First-principles data

HISS run on O vacancy near the SiO2/polar-GaN interfaces, 3.6 Å into the amorphous SiO2 from interface 1, the Ga face, (0001), of GaN against SiO2, at a site bonded to 2 Si (remark: one site in one model; shallow levels aren't counted; a nearby site is lower; a lower state of another sort isn't counted) finished: stable charge state at the VBM of GaN = 2 e, thermodynamically stable charge state at EF = E_CBM in GaN = 0.00 e
r²SCAN run on H interstitial near Si3N4 on both polar faces of GaN, 0.0 Å into the amorphous Si3N4 from interface 2, the N face, (000-1), of GaN against Si3N4, bonded to 1 N at charge +1, bonded to 1 N at charge -1 (remark: one site in one model; shallow levels aren't counted; the defect moves or rebonds away from this site; the H stays a proton, with its electrons on the stack's own atoms) finished: stable charge state at the VBM of GaN = 1 e, thermodynamically stable charge state at EF = E_CBM in GaN = -1 e